Calculated properties

Crystal, Space group, Functional, Result
orthorhombic Pd5Ba2Ge4, No. 69, r2SCAN, "ħω_p 3.81 eV; v_F,rms 4.93 ×10⁵ m/s; electrical resistivity times electron MFP 17.4 ×10⁻¹⁶ Ω m²; minimum plasma frequency 3.29 eV; maximum plasma frequency 4.15 eV; resistivity–mean free path product along the best axis 15.3 ×10⁻¹⁶ Ω m²"
tetragonal Ir2MgSc, No. 123, r2SCAN, n(Sc 3d) per atom summed over filled states 1.9; band center ε_3d − E_F of occupied Sc states -2.70 eV; n(Ir 5d) per atom summed over filled states 8.3; band center ε_5d − E_F of occupied Ir states -2.37 eV
cubic TcTl2Br6, No. 225, r2SCAN+rVV10, calculated E_g (direct) 1.67 eV; calculated SOC-corrected band gap 1.58 eV
cubic BiAuMg, No. 216, r2SCAN+rVV10, imaginary dielectric function ε_2 (interband only) at 0.5 eV 17; imaginary dielectric function ε_2 (interband only) at 0.75 eV 16; imaginary dielectric function ε_2 (interband only) at 1 eV 15; imaginary dielectric function ε_2 (interband only) at 1.25 eV 15; imaginary dielectric function ε_2 (interband only) at 1.5 eV 15; imaginary dielectric function ε_2 (interband only) at 2 eV 15